Calculated properties

Within DFT-PBEsol, the (0001) facet of Ir3Hf5B in No. 193 is found to have a surface energy of 2.02 J/m2.
The (170) surface of Li4Ag3Se in Cmcm was studied in DFT-r2SCAN, where its surface energy equals 0.62 J/m2.
The (11-20) facet of Al2IrRu2CoTi2 in No. 160 (spin polarisation off) was studied in DFT-PBEsol, where its surface energy equals 2.78 J/m2.
Within r2SCAN+rVV10, the (210) facet of Al4AgK3O8 in No. 14 is found to have a surface energy of 1.32 J/m2.
The (010) facet of ordered FeSe1.5S0.5 in No. 7 (spin polarisation off) was studied in r2SCAN+rVV10, where its surface energy equals 1.65 J/m2.
The (02-21) surface of LiPd2Be15 in P3m1 was studied in DFT-r2SCAN, where its surface energy equals 2.11 J/m2.
The (101) facet of MgAg2Te2 in No. 137 was studied in r2SCAN+rVV10 (remark: perhaps lowered by a distortion), where its surface energy equals 0.33 J/m2.
Within r2SCAN+rVV10, the (105) facet of Ga2Te3 in No. 122 is found to have a surface energy of 0.49 J/m2.